Calculated properties

[r²SCAN] N at the Σ9 (114)[1-10] symmetric tilt grain boundary in bcc Mo, interstitial, 4.75 solute atoms per nm²: d_min(N-Mo) = 2.10 Å, q_Bader(N solute) = -1.51 e, dilation normal to the GB plane relative to the clean GB = 0.13 Å